First-principles data

According to GGA-PBEsol, WTiSi2 (Pmc21) (+3% biaxial strain in the (001) plane, other dimensions held) has a density of states within about 0.2 eV of the Fermi energy of 0.727 states/eV per atom, an E(ε) − E(0) of 34.89 meV/atom and an average in-plane stress (σxx + σyy)/2 (tensile > 0) of 12.48 GPa.

At the GGA-PBE level, TaBiS5 (No. 6) shows an enthalpy of formation of -0.3 eV per atom.